First-principles data

Formula; Functional; Remark; Result
β-Ga1.5Al0.5O3/β-Al1.5In0.25Ga0.25O3 heterojunction, strained to β-Ga1.5Al0.5O3 (−201); a dielectric-dependent hybrid+SOC; this method failed a lab check: barrier for holes; hole barrier from the first layer into the second 0.112 eV
β-In0.5Al1.5O3/β-Ga1.75In0.25O3 heterojunction, strained to β-Ga1.75In0.25O3 (001); a dielectric-dependent hybrid+SOC; this method failed a lab check: barrier for holes; hole barrier from the first layer into the second -0.327 eV
Ba0.5Sr0.5TiO3/PbHf0.25Ge0.75O3 on KSbO3(001); a dielectric-dependent hybrid+SOC; -; "hole barrier from the first layer into the second -0.597 eV; calculated first layer's gap 3.268 eV; calculated second layer's gap 2.952 eV"
Ga0.9375In0.0625N/Ga0.875Al0.125N heterojunction, strained to GaN (10−10); HSE06+SOC; this method failed a lab check: barrier for holes; hole barrier from the first layer into the second 0.146 eV
Ge0.96875Si0.03125/AlAs heterojunction, strained to Ge (110); HSE06+SOC; -; "hole barrier from the first layer into the second 1.246 eV; calculated first layer's gap 0.724 eV; calculated second layer's gap 1.967 eV"
BiScO3/SrSn0.5Hf0.5O3 heterojunction, strained to BaSnO3 (001); a dielectric-dependent hybrid+SOC; -; "hole barrier from the first layer into the second 1.172 eV; calculated first layer's gap 3.422 eV; calculated second layer's gap 6.476 eV"
Al0.125In0.875As/MgTe0.5S0.5 heterojunction, strained to MgTe0.5S0.5 (110); HSE06+SOC; -; "hole barrier from the first layer into the second 0.947 eV; calculated first layer's gap 0.536 eV; calculated second layer's gap 2.857 eV"
InSb0.1875P0.8125/Mg0.5Hg0.5S heterojunction, strained to InP (110); HSE06+SOC; -; "hole barrier from the first layer into the second 1.326 eV; calculated first layer's gap 0.860 eV; calculated second layer's gap 1.898 eV"
AlP0.8125As0.1875/Cd0.375Zn0.625S heterojunction, strained to Al0.3125Ga0.6875P (110); HSE06+SOC; -; "hole barrier from the first layer into the second 0.726 eV; calculated first layer's gap 2.020 eV; calculated second layer's gap 2.724 eV"
AlAs/Zn0.75Mg0.25S0.1875Se0.8125 heterojunction, strained to Ge (110); HSE06+SOC; -; "hole barrier from the first layer into the second 0.864 eV; calculated first layer's gap 1.967 eV; calculated second layer's gap 2.679 eV"
β-Al0.5In0.25Ga1.25O3/β-In0.25Ga1.75O3 on β-Ga2O3(001); a dielectric-dependent hybrid+SOC; this method failed a lab check: barrier for holes; hole barrier from the first layer into the second 0.027 eV
β-Ga1.25Al0.75O3/β-Al0.25In0.5Ga1.25O3 heterojunction, strained to β-Ga2O3 (010); a dielectric-dependent hybrid+SOC; this method failed a lab check: barrier for holes; hole barrier from the first layer into the second -0.100 eV
BaGe0.5Hf0.5O3/LaLu0.5Sc0.5O3 heterojunction, strained to LaLu0.5Sc0.5O3 (001); a dielectric-dependent hybrid+SOC; -; "hole barrier from the first layer into the second -0.467 eV; calculated first layer's gap 5.935 eV; calculated second layer's gap 6.315 eV"
La0.5Bi0.5Lu0.5Y0.5O3/BaZrO3 on BaZrO3(001); a dielectric-dependent hybrid+SOC; -; "hole barrier from the first layer into the second 0.906 eV; calculated first layer's gap 4.050 eV; calculated second layer's gap 5.163 eV"
YSc0.5In0.5O3/SrTiO3 on SrTiO3(001); a dielectric-dependent hybrid+SOC; -; "hole barrier from the first layer into the second -0.391 eV; calculated first layer's gap 6.551 eV; calculated second layer's gap 3.447 eV"
Mg0.1875Cd0.125Zn0.6875O/ZnO heterojunction, strained to ZnO (10−10); HSE06+SOC; this method failed a lab check: barrier for holes; hole barrier from the first layer into the second -0.136 eV
Ba0.5Ca0.5Hf0.25Ti0.75O3/BaTiO3 heterojunction, strained to AgNbO3 (001); a dielectric-dependent hybrid+SOC; -; "hole barrier from the first layer into the second -0.433 eV; calculated first layer's gap 3.625 eV; calculated second layer's gap 3.197 eV"
GaAs/MgSe0.0625S0.9375 heterojunction, strained to GaAs (110); HSE06+SOC; -; "hole barrier from the first layer into the second 2.527 eV; calculated first layer's gap 1.304 eV; calculated second layer's gap 4.340 eV"
LaScO3/KSb0.5Ta0.5O3 heterojunction, strained to KSb0.5Ta0.5O3 (001); a dielectric-dependent hybrid+SOC; -; "hole barrier from the first layer into the second 0.496 eV; calculated first layer's gap 6.206 eV; calculated second layer's gap 5.050 eV"
Pb0.5Sr0.5SnO3/CaZrO3 heterojunction, strained to Pb0.5Sr0.5SnO3 (001); a dielectric-dependent hybrid+SOC; -; "hole barrier from the first layer into the second 0.876 eV; calculated first layer's gap 3.290 eV; calculated second layer's gap 6.081 eV"
PbTiO3/Ba0.5Sr0.5Sn0.25Ti0.75O3 on Ba0.5Sr0.5Sn0.25Ti0.75O3(001); a dielectric-dependent hybrid+SOC; -; "hole barrier from the first layer into the second 1.085 eV; calculated first layer's gap 2.377 eV; calculated second layer's gap 3.589 eV"
CdS0.6875Te0.3125/Al0.375Ga0.625Sb on GaSb(110); HSE06+SOC; -; "hole barrier from the first layer into the second -1.145 eV; calculated first layer's gap 1.258 eV; calculated second layer's gap 1.047 eV"
La0.5Y0.5LuO3/Sr0.5Pb0.5ZrO3 on Ba0.5Pb0.5ZrO3(001); a dielectric-dependent hybrid+SOC; -; "hole barrier from the first layer into the second -0.345 eV; calculated first layer's gap 6.351 eV; calculated second layer's gap 4.426 eV"
SrSn0.25Zr0.75O3/LaScO3 heterojunction, strained to KNbO3 (001); a dielectric-dependent hybrid+SOC; -; "hole barrier from the first layer into the second -0.635 eV; calculated first layer's gap 6.437 eV; calculated second layer's gap 6.197 eV"
Cd0.625Zn0.375S/Ge0.9375Si0.0625 heterojunction, strained to Ge (110); HSE06+SOC; -; "hole barrier from the first layer into the second -1.956 eV; calculated first layer's gap 2.442 eV; calculated second layer's gap 0.740 eV"
Hg0.25Zn0.75Te/GaSb on GaSb(110); HSE06+SOC; -; "hole barrier from the first layer into the second -0.519 eV; calculated first layer's gap 1.288 eV; calculated second layer's gap 0.593 eV"
BaGeO3/SrHfO3 on NdScO3(001); a dielectric-dependent hybrid+SOC; -; "hole barrier from the first layer into the second 0.585 eV; calculated first layer's gap 1.828 eV; calculated second layer's gap 6.321 eV"
β-Ga1.25Al0.75O3/β-Ga1.5Al0.5O3 heterojunction, strained to β-Ga2O3 (−201); a dielectric-dependent hybrid+SOC; this method failed a lab check: barrier for holes; hole barrier from the first layer into the second -0.087 eV
In0.25Ga0.75P/ZnSe0.8125Te0.1875 on Ge(110); HSE06+SOC; -; "hole barrier from the first layer into the second 0.132 eV; calculated first layer's gap 1.904 eV; calculated second layer's gap 2.020 eV"
BaTi0.75Ge0.25O3/BiGaO3 on BaTi0.75Ge0.25O3(001); a dielectric-dependent hybrid+SOC; -; "hole barrier from the first layer into the second -1.067 eV; calculated first layer's gap 3.346 eV; calculated second layer's gap 2.982 eV"
LaScO3/SrZrO3 heterojunction, strained to LaScO3 (001); a dielectric-dependent hybrid+SOC; -; "hole barrier from the first layer into the second 0.536 eV; calculated first layer's gap 6.168 eV; calculated second layer's gap 5.902 eV"
KNbO3/K0.5Ag0.5NbO3 on K0.5Ag0.5NbO3(001); a dielectric-dependent hybrid+SOC; -; "hole barrier from the first layer into the second -0.275 eV; calculated first layer's gap 2.931 eV; calculated second layer's gap 2.731 eV"